According to HSE06, vacancy-ordered double perovskite PtRb2Cl6 (Fm-3m) has a theoretical band gap Eg of 3.26 eV.
According to PBE, tetragonal Al4Pd8Ca (I4/mmm) has a cell volume per atom of 16.1 Å³/atom.
At the r2SCAN+U level, monoclinic OsCrO4 (P21/c) shows a largest atomic magnetic moment of 2.38 μ_B and a Js of 0.00 T.
At the r2SCAN+rVV10 level, rhombohedral MgKI3 (R-3) shows a cell volume per atom of 39.2 Å³/atom.